DFT results

compound; space group; case; functional; remark; result
CdZn3Mg6O10; #6; -; HSE06; -; calculated energy band gap 3.96 eV
Ti4C3N; #166; substitutional S on the N site (SN), substitution level 1/4; PBEsol; -; "cell length a 3.058 Å; c-axis length 29.86 Å; ⟨d⟩ from the doped site to its 6 NNs 2.310 Å; relative change in volume per atom 3.378 %"
Ti2ZrN3; #10; -; r²SCAN; -; calculated energy band gap 0.00 eV
HfSeTe; P3m1; sheet, 2 layers; LDA; doubtful; WF 5.12 eV